DFT results

| Formula | Symmetry | Method | Remark | Electronic density of states near the Fermi level (within about 0.4 eV) [states/eV per atom] |
|---|---|---|---|---|
| In6Sn | R-3 | r²SCAN-L | doubtful | 0.513 |